Computed values

optB88-vdW predicts that Al1 Ta1 (I41/amd) (remark: doubtful: it includes the strain energy of another functional's geometry) has an E_form of -0.16 eV/atom. When Al1 Ta1 (phase not stated) is measured, the formation enthalpy is -19.2 kcal/mol, or -0.416 eV/atom (298 K).
PBEsol predicts that Al2 Au1 Ti1 (P4/mmm) has an E_form of -0.55 eV/atom.
r2SCAN predicts that O4 Si1 W1 (I41md) has an E_form of -2.29 eV/atom.
HSE06 predicts that Fe5 Pt1 (R-3m) (remark: not the ground state; doubtful: it includes the strain energy of another functional's geometry) has an E_form of 0.37 eV/atom.
HSE06 gives Ir2 La3 Pt1 Sn3 (P-62m) (remark: doubtful: it includes the strain energy of another functional's geometry) an E_form of -1.01 eV/atom.
WC predicts that Be3 Te4 Zn1 (P-43m) has an E_form of -0.36 eV/atom.
r2SCAN predicts that Au2 Zn3 (P-3m1) has an E_form of -0.21 eV/atom.
LDA gives Ag4 Br8 Cd1 Hg1 (Amm2) (remark: doubtful: it includes the strain energy of another functional's geometry) an E_form of -0.58 eV/atom.
PBEsol gives Au1 La1 S1 Sr1 Te2 (Cmcm) an E_form of -1.38 eV/atom.
PET-OMAD-S (machine-learned potential) gives As3 Ga4 In1 Sb2 (R3m) an E_form of -0.19 eV/atom.
r2SCAN+rVV10 predicts that Bi1 Sb1 Sc2 Te6 (Cm) (remark: doubtful: it includes the strain energy of another functional's geometry) has an E_form of -0.80 eV/atom.
rVV10 gives In1 Sn1 (I41/amd) (remark: doubtful: it includes the strain energy of another functional's geometry) an E_form of 0.03 eV/atom.